Calculated properties

trigonal ordered ZrS0.5Se1.5 [P3m1] | GFN1-xTB (tight binding) (remark: doubtful: it relaxed to a cell whose proportions differ from the given one's by over 8%) | C33: 55.32 GPa | C44: 7.69 GPa
rhombohedral InVC2 [R3m] | B3LYP | computed smallest valence-to-conduction band gap at the same k-point: 2.213 eV
rhombohedral Cd2PCl [R-3m] | PET-OMat-S (machine-learned potential) | formation enthalpy: -0.40 eV per atom
SnGe7 [R3], +2.4% biaxial strain in the (0001) plane | PBE | DOS near EF (about ±0.2 eV): 0.301 states/eV per atom | E(ε) − E(0): 6.965 meV per atom | mean in-plane stress (negative in compression): 1.976 GPa
orthorhombic IrNi2Si6 [Immm] | PET-OMat-S (machine-learned potential) | formation enthalpy: -0.42 eV per atom
cubic MoRuSi [F-43m] | PBE | formation enthalpy: -0.24 eV per atom
monoclinic TiNb2MoN4 [P2/m] | PET-OMat-S (machine-learned potential) | formation enthalpy: -0.96 eV per atom
monoclinic Al2GaP3 [Cm] | PBE | formation enthalpy: -0.56 eV per atom
monoclinic HfTaSe4 [P2/m] | PBE+D3(BJ) | formation enthalpy: -1.04 eV per atom
Ag2CdTl [Pmm2], -3% uniaxial strain along [100] | LDA (remark: doubtful) | ⟨vF⟩: 9.383 10⁵ m/s
tetragonal silicon(IV) oxide [P41212], at a pressure of 4 GPa | r2SCAN (remark: doubtful) | enthalpy difference with respect to the P63/mmc structure: -101.6 meV per atom
monoclinic WMoP3As [Cm] | PET-MAD-S 1.6 (machine-learned potential) | formation enthalpy: -0.40 eV per atom
orthorhombic ZrSi2C2Sn [Imm2] | PBEsol | average volume per atom: 15.4 Å³/atom
orthorhombic CoNi3B2 [Fmm2] | r2SCAN | DOS near EF (about ±0.2 eV): 0.579 states/eV per atom | degree of spin polarisation around EF: -16.38 % | highest spin magnetic moment among all atomic sites: 1.342 μ_B
trigonal In2NP [P3m1] | PBE+D3 | average volume per atom: 20.8 Å³/atom
indium(II) selenide, sheet, isotropic in-plane strain of +1.5% | LDA | hole conductivity effective mass (directional harmonic mean): 2.716 m_0